* KBe₂Br₃Cl₂ (space group C2, monoclinic): r²SCAN+rVV10 volume per atom 25.2 Å³ per atom
* VMoRuGa (space group F-43m): GGA-PBEsol volume per atom 13.8 Å³ per atom
* Rb₆Cd₈O₁₁ (space group C2/c, monoclinic): r²SCAN volume per atom 19.0 Å³ per atom
* Li2Mg2O3 (space group R-3m): HSE volume per atom 8.6 Å³ per atom
* GaPN2 (space group P21): HSE volume per atom 13.3 Å³ per atom
* nickel monohydride (space group P6₃mc, hexagonal): r²SCAN volume per atom 6.8 Å³ per atom
* LiCaN (space group Pnma, orthorhombic): r²SCAN+rVV10 volume per atom 14.0 Å³ per atom
* PdPtSn₂Se₂ (space group P2₁, monoclinic): r²SCAN+rVV10 volume per atom 20.8 Å³ per atom
* Pd₂Bi₂Sb (space group R3m, rhombohedral): r²SCAN volume per atom 24.7 Å³ per atom
* Li₂Cd₃B₂S₇ (space group P1, triclinic): r²SCAN volume per atom 20.9 Å³ per atom
* Y₂CI₂ (space group R-3m, rhombohedral): rev-vdW-DF2 volume per atom 26.7 Å³ per atom
* PbSb₂S₄ (space group R-3m, rhombohedral): HSE volume per atom 26.7 Å³ per atom
* Cs₂TlAlH₆ (space group Fm-3m, cubic): HSE volume per atom 17.4 Å³ per atom
* BaS2O3 (space group Pnma): HSE volume per atom 17.3 Å³ per atom
* Sr₂CaMgSn₂ (space group P4₂/nmc, tetragonal): r²SCAN+rVV10 volume per atom 32.6 Å³ per atom
* CsCo2TaS6 (space group P-31m): r²SCAN volume per atom 24.5 Å³ per atom
* CaPt₂Ga₇ (space group I4/mmm, tetragonal): r²SCAN volume per atom 18.3 Å³ per atom
* CaBeSi (space group P-6m2, hexagonal): r²SCAN volume per atom 19.1 Å³ per atom
* Cs₂LiIrH₆ (space group Fm-3m, cubic): r²SCAN volume per atom 15.8 Å³ per atom
* SrGa4As4 (space group P-3m1): r²SCAN volume per atom 23.8 Å³ per atom
* BaIrB (space group Cmce): r²SCAN volume per atom 21.6 Å³ per atom
* Ga7Si2P7 (space group Pmm2): r²SCAN volume per atom 20.2 Å³ per atom
* SrSiP₂ (space group I-42d, tetragonal): r²SCAN volume per atom 23.0 Å³ per atom
* Sr₂Mg₃CdAs₄ (space group P3m1, trigonal): r²SCAN+rVV10 volume per atom 24.9 Å³ per atom